Computed values

Crystal  System  Method  Remark  E$_{th}$ (thermochemical, 0 K) [eV]
gas-phase negative ion formation via e⁻ + MnI(CO)2 → Mn(CO)2 + I⁻  -  B2GP-PLYP-D3(BJ)//ωB97X-D3(BJ)  not checked against measurements; spin-contaminated  -0.19
the gas-phase dissociative ionization e⁻ + RhH(CO) → RhH + CO⁺ + 2 e⁻  -  B2GP-PLYP-D3(BJ)//ωB97X-D3(BJ)  not checked against measurements  16.34
gas-phase negative ion formation via e⁻ + MoH(CO)5 → Mo(CO)5 + H⁻  -  r2SCAN-D4//ωB97X-D3(BJ)  not checked against measurements  0.82
gas-phase electron-impact dissociative ionization ZrH$_2$Cl$_2$ + e⁻ → Cl⁺ + ZrH$_2$Cl + 2e⁻  -  CCSD(T)//ωB97X-D3(BJ)  not checked against measurements; a structure keeps a stray imaginary mode  18.12
gas-phase dissociative ionization e⁻ + MoCl4(OMe) → MoCl3(OMe)⁺ + Cl + 2 e⁻  -  ωB97M-V//ωB97X-D3(BJ)  not checked against measurements  10.44
gas-phase ion-pair formation e⁻ + C4F10 → n-C3F7⁻ + CF3⁺ + e⁻  parent molecule: decafluorobutane  B2GP-PLYP-D3(BJ)//ωB97X-D3(BJ)  not checked against measurements  10.89
the gas-phase dissociative electron attachment e⁻ + ReO3Br → ReO2Br + O⁻  -  r2SCAN-D4//ωB97X-D3(BJ)  not checked against measurements  4.93
the gas-phase dissociative ionization e⁻ + ZnBrI → ZnI⁺ + Br + 2 e⁻  -  B2GP-PLYP-D3(BJ)//ωB97X-D3(BJ)  not checked against measurements  12.01
the gas-phase dissociative ionization e⁻ + EtPO3H2 → CH2P(O)(OH)2⁺ (rearranged) + CH3 + 2 e⁻  parent molecule: ethylphosphonic acid  ωB97M-V//ωB97X-D3(BJ)  not checked against measurements  12.01
polar dissociation of an isolated H$_2$NO molecule to HNO⁺ and H⁻ by electron impact  -  CCSD(T)//ωB97X-D3(BJ)  not checked against measurements  12.03
gas-phase dissociative electron attachment e⁻ + HfCpF → HfF + Cp⁻  -  B2GP-PLYP-D3(BJ)//ωB97X-D3(BJ)  not checked against measurements  2.56
gas-phase dissociative electron attachment e⁻ + n-C3F7OCF=CF2 → CF2CFOCF2CF2 + CF3⁻  parent molecule: perfluoro(propyl vinyl ether)  r2SCAN-D4//ωB97X-D3(BJ)  not checked against measurements  2.08
reaction HNCO(g) + e⁻ → HNC(g) + O⁻(g)  parent molecule: isocyanic acid  B2GP-PLYP-D3(BJ)//ωB97X-D3(BJ)  not checked against measurements  4.40
reaction LaBr$_2$(g) + e⁻ → LaBr(g) + Br⁻(g)  -  CCSD(T)//ωB97X-D3(BJ)  not checked against measurements; a ground state's spin is unsure  1.22
the gas-phase dissociative ionization e⁻ + TaCl2(OMe) → TaCl2⁺ + OCH3 + 2 e⁻  -  PBE0-D3(BJ)//ωB97X-D3(BJ)  not checked against measurements  12.58
the gas-phase dissociative ionization e⁻ + RhCp(CO)(OH2) → Rh(CO)(OH2) + Cp⁺ + 2 e⁻  -  PBE0-D3(BJ)//ωB97X-D3(BJ)  not checked against measurements  11.03
gas-phase dissociative electron attachment e⁻ + PhCOOH → C7H5O2 (SMILES [O]C(=O)c1ccccc1) + H⁻  parent molecule: benzoic acid  ωB97M-V//ωB97X-D3(BJ)  not checked against measurements  3.93
dissociative (e,2e) ionization of gas-phase MgI(NH$_2$) to NH$_2$⁺ and neutral MgI  -  CCSD(T)//ωB97X-D3(BJ)  not checked against measurements  14.69
e + TeS → Te+ + S- + e (ion-pair production, gas phase)  -  r2SCAN-D4//ωB97X-D3(BJ)  not checked against measurements  10.42
the gas-phase dissociative electron attachment e⁻ + NHEt → CH2=NH + CH3⁻  parent molecule: ethylaminyl radical  r2SCAN-D4//ωB97X-D3(BJ)  not checked against measurements  1.07
gas-phase dissociative electron attachment e⁻ + GeCp(OH) → GeCp + OH⁻  -  ωB97M-V//ωB97X-D3(BJ)  not checked against measurements  2.63
the gas-phase dissociative ionization e⁻ + CF3CH=CHF → CF3CCHF + H⁺ + 2 e⁻  parent molecule: (E)-1,3,3,3-tetrafluoropropene  r2SCAN-D4//ωB97X-D3(BJ)  -  18.36
ionizing collision of an electron with a free ZnF molecule yielding Zn + F⁺ + 2e  -  r2SCAN-D4//ωB97X-D3(BJ)  not checked against measurements  20.64
the gas-phase dissociative ionization e⁻ + GeMe3(dmae) → GeMe3⁺ + dmae + 2 e⁻  dmae: 2-dimethylaminoethoxo  r2SCAN-D4//ωB97X-D3(BJ)  not checked against measurements  9.92